DFT results

When Ag4 As4 Ba1 Sr1 (space group No. 141) is calculated with DFT (r2SCAN) (remark: doubtful: it includes the strain energy of another functional's geometry), the formation energy is -0.55 eV per atom.